Calculated properties

Crystal, Symmetry, Case, Theory, Remark, Result
UAsTe, #129, -, PET-OMat-S (machine-learned potential), -, arithmetic mean of the Voigt and Reuss shear moduli 33.82 GPa; VRH Young's modulus 86.97 GPa; second-order elastic constant C11 103.5 GPa; second-order elastic constant C12 56.96 GPa; second-order elastic constant C13 51.99 GPa; second-order elastic constant C33 84.57 GPa
Sn2CoNi9 intermetallic, #123, -, MACE-MPA-0 (machine-learned potential), -, bulk modulus K 180 GPa
CsAl5S8 (cesium aluminum sulfide), #12, -, hybrid DFT (HSE06), doubtful: it includes the strain energy of another functional's geometry, formation energy from the elements -1.22 eV/atom
SrCaPb2Te4 (strontium calcium lead telluride), #74, "Imma-type order, 62% pairs of dissimilar atoms", hybrid DFT (HSE06), -, ρ 6.244 g/cc; nearest-neighbor distance averaged over all atoms 3.255 Å; cell length a 9.242 Å; length of lattice vector b 13.08 Å; cell length c 9.261 Å
InGa4P2As3, #44, -, vdW-DF, -, calculated bandgap 0.00 eV
CdHg4Se3STe, #20, (010) in-plane biaxial strain of -1%, hybrid DFT (HSE06), -, V/N 29.6 Å³/atom
Pt2PdMn3 intermetallic, #156, (11-20)-layered antiferromagnetic order, DFT (r2SCAN), -, "near-Fermi-level density of states (DOS, window half-width ≈ 0.4 eV) 0.490 states/eV per atom; largest atomic spin magnetic moment 3.892 μ_B"
Pb3ZrTi2O9 (lead zirconium titanium oxide), #65, 6 GPa, DFT (r2SCAN), -, hole eff. mass (directional harmonic avg.) 0.479 m₀